gallium(II) sulfide, isolated sheet, biaxially strained in plane by -1.2%
functional: PET-OMat-S (machine-learned potential)
remark: without LO-TO splitting
highest optical phonon frequency at Γ: 352 cm^-1

hexagonal Pd6GeSi2 (P-62m, No. 189), under uniaxial strain of +1.5% in the [11-20] direction
functional: r2SCAN
avg. transverse strain ε_T: -0.672 %